Simulation summary

Task: estimate the GAM result for rhombohedral Cu1 Hf2 V3 (space group R-3m, #166).
Answer: mean atomic volume 16.2 Å³ per atom